Simulation summary

At the LDA level, TlGaTe2 (P4/mmm) shows a density of states N(E) averaged over approximately EF ± 0.2 eV of 0.574 states/eV per atom and a mean Fermi velocity ⟨vF⟩ of 5.067 10⁵ m/s.

At the WC level, WC-type molybdenum phosphide shows a density of states N(E) averaged over approximately EF ± 0.2 eV of 0.385 states/eV per atom and a mean Fermi velocity ⟨vF⟩ of 6.280 10⁵ m/s.

At the GGA-PBEsol level, VFeC (P3m1) (+0.8% uniaxial strain along [0001]) shows a density of states N(E) averaged over approximately EF ± 0.2 eV of 0.945 states/eV per atom, a mean Fermi velocity ⟨vF⟩ of 2.310 10⁵ m/s, a maximum local spin moment of 0.950 μB, an E_strain of 0.505 meV/atom and a uniaxial stress (tension positive) of 2.358 GPa.

At the GGA-PBE level, Au2Ni3Sb2 (Cm) shows a density of states N(E) averaged over approximately EF ± 0.2 eV of 0.580 states/eV per atom.